Simulation summary

We ran r²SCAN on Sr2Pd3Al4Si (P-4m2) and found that its Fermi-level DOS projected onto Sr 4d orbitals (per eV per Sr atom) is 0.58, its Fermi-level DOS projected onto Pd 4d orbitals (per eV per Pd atom) is 0.21, its Fermi-level DOS projected onto Al 3p orbitals (per eV per Al atom) is 0.59 and its Fermi-level DOS projected onto Si 3p orbitals (per eV per Si atom) is 0.19.
We ran r²SCAN on YCuPH (P4/nmm) and found that its Fermi-level DOS projected onto Y 4d orbitals (per eV per Y atom) is 0.031, its Fermi-level DOS projected onto Cu 3d orbitals (per eV per Cu atom) is 0.026, its Fermi-level DOS projected onto P 3p orbitals (per eV per P atom) is 0.062 and its Fermi-level DOS projected onto H 1s orbitals (per eV per H atom) is 0.00.